formula, space group, system, functional, remark, result, experimental value
InSb3Se3Te3, -, "neutral Te_Se (site 2 of 3) in a sheet, cell size N_atoms = 20", optB88-vdW, -, IP 5.26 eV, -
simple cubic Ge, -, "Bi_Ge, 1/32 substitution", PBE, -, DOS near E_F (about ±0.4 eV) 0.487 states/eV per atom, -
3C-SiC, "F-43m, cubic", "(110) slab, hydrogen-terminated film, 9.3 Å thick", LDA, doubtful: it includes the strain energy of another functional's geometry, γ (relative to bulk and molecular H2) -0.182 J/m^2, -
WTiO4, Cmmm, "(010) surface, 13.9 Å film", PBE, -, workfunction 4.78 eV, -
orthorhombic magnesium cadmium fluoride (MgCdF4), "Cmmm, orthorhombic", "(100) slab, thickness t = 13.9 Å", PBEsol, -, IP 8.28 eV, -
chalcopyrite CuInSe2, -, "Ga_In, 1/8 substitution", r2SCAN, -, calculated E_LUMO − E_HOMO 0.102 eV, -
monoclinic Al3As2PO12, "C2, monoclinic", -, revPBE+D3(BJ), doubtful, directionally averaged hole effective mass (harmonic mean) 9.274 m0, -
MoO3-II, "P21/m, monoclinic", "2D form, 2-layer stack", r2SCAN, -, IP 8.84 eV, MoO3 (Pnma): ionisation energy 9.5 eV